Computed values

Formula	Space group	System	Functional	Remark	Result
CaFePN	P4/nmm, tetragonal	(100) facet, t_film = 3.6 Å	PBEsol	-	average nearest-neighbor distance 1.924 angstrom; vertical distance between the film's topmost and bottommost nuclei 1.973 angstrom; smallest interatomic separation 1.626 angstrom
Rh5Cu	P4/mmm, tetragonal	(101) facet, t_film = 10.4 Å	HSE06	-	computed electronic band gap 0.00 eV
PdSe2	Pbca	Ir substituting for Pd, 1 in 8	HSE06	doubtful: it includes the strain energy of another functional's geometry	ΔE_sub -0.72 eV
Nb4VSn2	R-3m, rhombohedral	-	PBEsol	-	volume 17.9 Å³ per atom